Calculated properties

Within HSE, Ag substituting for Ir in Al6IrSi2 (P31m) (on 1 of 6 sublattice sites) (remark: doubtful) is found to have a near-Fermi-level density of states (DOS, window half-width ≈ 0.4 eV) of 0.225 states/eV per atom.

Hf substituting for Sc in Mn4ScTi (F-43m) (on 1 of 4 sublattice sites) was studied in r²SCAN (remark: doubtful), where its near-Fermi-level density of states (DOS, window half-width ≈ 0.4 eV) equals 0.742 states/eV per atom, its spin polarisation in the vicinity of the Fermi level equals 40.34 %, its total spin magnetic moment of the cell equals 14.63 μ_B and its largest single-site spin moment (m_max) equals 1.524 μ_B.

Vanadium substituting for Sn in O3SnSr (Imma) (on 1 of 6 sublattice sites) was studied in HSE, where its substitution energy E_sub equals -2.75 eV.

Cd3Hg5Se8 (Pm) was studied in HISS, where its calculated width of the largest electronic gap close to EF equals 0.755 eV and its calculated gap between the highest occupied and lowest unoccupied levels equals 0.755 eV.